First-principles data

When ordered Li4Si0.5Ge0.5O4 (Amm2) is calculated with HSE (remark: doubtful: it includes the strain energy of another functional's geometry), the mixing energy relative to Li4GeO4 and Li4SiO4 in the Cmcm structure is 1.877 meV per atom.